Calculated properties

HSE06 gives Ba$_2$ScO$_3$ (Immm) (+0.75% strain applied along the [001] axis) a density of states within about 0.2 eV of the Fermi level of 0.105 states/eV per atom, an energy relative to the unstrained cell of 0.391 meV/atom and a uniaxial stress, positive in tension of 0.903 GPa. LDA predicts that ZnGeTe2 (P3m1) has a formation energy of -0.19 eV/atom. PET-OMat-S+D3(BJ) (machine-learned potential) gives LiTiRuSb (F$\bar{4}$3m) a shear modulus (Hill average) of 73.05 GPa, a Young's modulus (Hill average) of 188.7 GPa, an elastic constant C11 of 216.9 GPa, an elastic constant C12 of 117.7 GPa, an elastic constant C44 of 94.70 GPa and a Poisson's ratio (Hill average) of 0.291. HSEsol gives HfRuIrAl (F$\bar{4}$3m) (+1% strain applied along the [111] axis) a calculated band gap of 0.58 eV. LDA predicts that Ga$_6$Se$_5$S (P3m1) (at 6 GPa) has a calculated band gap of 0.44 eV. r²SCAN gives Ag2ZnSnTe4 (I-4) a lattice constant a of 6.429 Å, a lattice constant c of 12.46 Å, a density of 5.869 g/cm³, a mean distance to the nearest neighbour of 2.704 Å, a shortest distance from Te to its first shell of neighbours of 2.652 Å and a longest distance from Te to its first shell of neighbours of 2.798 Å. HSEsol gives HfZrSi2O8 (I-4) (+1.2% biaxial strain in the (001) plane) a calculated smallest direct gap of 6.115 eV. r2SCAN+rVV10 predicts that TiPdNiGa (F$\bar{4}$3m) (using the TiPdNiAl cell parameters) has a density of states within about 0.2 eV of the Fermi level of 0.784 states/eV per atom, a mean Fermi velocity of 3.025 10⁵ m/s and a largest spin moment on one atom of 0.000 μB. rVV10 predicts that ScCl$_2$Br (C2/m) has a formation energy of -2.24 eV/atom. PBEsol predicts that ScAlO$_3$ (P2$_1$/m) (under biaxial strain of +3% in the (100) plane) has a calculated band gap of 4.78 eV. r²SCAN gives Cs$_2$MnF$_5$ (P4/mmm) a largest spin moment on one atom of 3.412 μB. vdW-DF-cx predicts that Ir$_2$GaAl (P4/mmm) has a formation energy of -0.67 eV/atom. r²SCAN predicts that MgPtRhIn (F-43m) has a lowest optical phonon at the zone centre (negative if imaginary) of 123.2 cm⁻¹. HISS gives Au$_2$Cu$_2$Sn (I4mm) a density of states within about 0.2 eV of the Fermi level of 0.199 states/eV per atom. TASK gives NaHSeO$_4$ (I$\bar{4}$) (remark: doubtful) a hole mass (harmonic mean over directions) of 3.513 m_e. PBEsol predicts that Hf2Ti2O (P-3m1) (remark: without LO-TO splitting) has a highest zone-center phonon frequency of 458 cm-1.